## native oxide of tungsten, modeled as amorphous WO$_{3}$ with 4.1 OH per nm², reaction O-H* + HfCpCl3 → O-Hf(C5H5)Cl2* + HCl (HfCpCl3 = trichloro(cyclopentadienyl)hafnium), at a gas pressure of 10 Pa, in a 1.46 nm² simulation cell
transition-state theory on r²SCAN+rVV10 results
remark: this method missed its lab check on sticking probabilities; a lower path may exist; one patch of a glass that a learned potential made
Arrhenius activation energy for reaction from the adsorbed state (250 °C): 0.51 eV
log10(A / s⁻¹) for the reaction from the adsorbed state at 250 °C: 11.5
log10[k(250 °C)/s⁻¹] for the adsorbed precursor state reacting: 6.6
log10(k_−1/s⁻¹) for the reverse step at 250 °C: 11.1
log10 of the reactive sticking probability at 250 °C: -0.9